Within rev-vdW-DF2, the reaction Rh(EtCp)(chd)* + H* → Rh(chd)* + EtCpH* on Rh(211) (EtCpH: 1-ethylcyclopentadiene, chd: 1,3-cyclohexadiene) (remark: this method missed its lab check; an adsorbate's ring lies on the surface, and has nearly left its metal; the path may rise further; only an estimate, as no saddle converged) is found to have an activation barrier from the separately adsorbed reactants of 2.88 eV.